With BLYP, we obtain for CoPt4Cu3 (I4/mmm) (remark: doubtful: it includes the strain energy of another functional's geometry) a ΔHf of -0.02 eV atom⁻¹.
With PBEsol, we obtain for SrPbZrVO6 (F-43m) a ΔHf of -2.66 eV atom⁻¹.
Calculations on As2SeTe2 (R-3m) with RPA@r2SCAN yield a ΔHf of -0.04 eV atom⁻¹.
With rVV10, we obtain for C6H2Br4 (P21/c) a ΔHf of -0.07 eV atom⁻¹.
Calculations on Hg2Mn2SeTe3 (P3m1) with PBEsol yield a ΔHf of -0.01 eV atom⁻¹.
Calculations on Lu2GaSi2 (Immm) with PBEsol yield a ΔHf of -0.72 eV atom⁻¹.
With PBEsol, we obtain for HgZn3S3Te (R3m) a ΔHf of -0.50 eV atom⁻¹.
Calculations on ScWMo4 (C2/m) with PET-MAD-S 1.6 (machine-learned potential) yield a ΔHf of -0.01 eV atom⁻¹.
Calculations on TaGe2 (P4/nmm) with HSE06 yield a ΔHf of -0.19 eV atom⁻¹.
With PBEsol, we obtain for Nb2Co8NiTa (P3m1) a ΔHf of -0.20 eV atom⁻¹.
Calculations on W6AgSe8 (R-3) with SevenNet-l3i5 (machine-learned potential) yield a ΔHf of -0.30 eV atom⁻¹.
Calculations on BaAg2AlTe4 (I-42m) with rMS-RPBEl (remark: doubtful: it includes the strain energy of another functional's geometry) yield a ΔHf of -0.64 eV atom⁻¹.
With LDA, we obtain for L21 MnRh2Si a ΔHf of -0.44 eV atom⁻¹.
With HSE06, we obtain for Ti5CuNi2 (P42/mmc) (remark: doubtful: it includes the strain energy of another functional's geometry) a ΔHf of -0.02 eV atom⁻¹.
With HSE06, we obtain for YIr2Ge2 (P4/nmm) a ΔHf of -0.92 eV atom⁻¹.
Calculations on IrNiCu9Al (P3m1) with rev-vdW-DF2 (remark: doubtful: it includes the strain energy of another functional's geometry) yield a ΔHf of 0.02 eV atom⁻¹.
Calculations on TiV2Cr (Fm-3m) with MACE-MPA-0 (machine-learned potential) yield a ΔHf of 0.06 eV atom⁻¹.
Calculations on PbNiPt2O6 (Cmmm) with LDA yield a ΔHf of -1.03 eV atom⁻¹.
With PET-OMat-S (machine-learned potential), we obtain for NbMoB (Cmcm) a ΔHf of -0.50 eV atom⁻¹.
With r2SCAN+SOC, we obtain for V5RuGe2 (P-4m2) a ΔHf of -0.48 eV atom⁻¹.
Calculations on CsMg2Cd2As3 (P-4m2) with r2SCAN yield a ΔHf of -0.61 eV atom⁻¹.
Calculations on Ba4SiI4 (C2/m) with PBEsol yield a ΔHf of -1.50 eV atom⁻¹.
Calculations on W2Ni2AgAu (Imma) with PBEsol yield a ΔHf of 0.04 eV atom⁻¹.
Calculations on Al7P2Bi3Sb2 (Cm) with PBEsol yield a ΔHf of -0.10 eV atom⁻¹.
Calculations on Ge3Si4C5 (P3m1) with LAK (remark: doubtful: it includes the strain energy of another functional's geometry) yield a ΔHf of 0.77 eV atom⁻¹.
Calculations on TiWCo3 (Cc) with PBEsol yield a ΔHf of -0.15 eV atom⁻¹.
Calculations on ZnPb2Sn2Te5 (R3m) with SevenNet-0 (machine-learned potential) yield a ΔHf of -0.34 eV atom⁻¹.
Calculations on Pd3Co2In2 (C2/m) with PBEsol yield a ΔHf of -0.17 eV atom⁻¹.
With HSE06, we obtain for BeHgPbSe4 (I-4) a ΔHf of -0.38 eV atom⁻¹.
With HSE06, we obtain for Ni3In2Sn3 (R-3m) a ΔHf of 0.23 eV atom⁻¹.
With mBEEF, we obtain for PdPtNiGa (P4/nmm) (remark: doubtful: it includes the strain energy of another functional's geometry) a ΔHf of -0.48 eV atom⁻¹.
With LDA, we obtain for PbSn2Se2Te (P3m1) a ΔHf of -0.40 eV atom⁻¹.